Computed values

r2SCAN+rVV10 gives gold(III) phosphate [No. 15] a ρ_calc of 6.00 g/cc, an energy relative to competing phases of -113 meV atom⁻¹ and a cohesive energy (E_coh) of 4.55 eV atom⁻¹. r2SCAN predicts that YZrB4 [No. 191] has a G of 201 GPa and a modulus of elasticity of 453 GPa. r2SCAN predicts that Mg3IrO6 [No. 148] (remark: with spin-orbit coupling) has an energy relative to competing phases of 32 meV atom⁻¹. r2SCAN gives Ge5Te6 [No. 166] an enthalpy of formation of 0.0 eV atom⁻¹. HSE06 gives Sc11Nb3O24 [No. 1] a static k value of 30. Meep, on r2SCAN+rVV10 gives ZnGeBiAs [No. 160] a wire-grid polarisation extinction ratio for 193 nm light of 12.8 dB and a WGP transmittance at 193 nm of 29 %. r2SCAN gives Sr3Pd2As3 [No. 63] a ρ_calc of 5.90 g/cc, an energy relative to competing phases of 28 meV atom⁻¹, a cohesive energy (E_coh) of 3.88 eV atom⁻¹ and a N(EF) of 0.27 per eV per atom. HSE06+D3 gives Pb2CdI6 [P-31m] an enthalpy of formation of -0.7 eV atom⁻¹.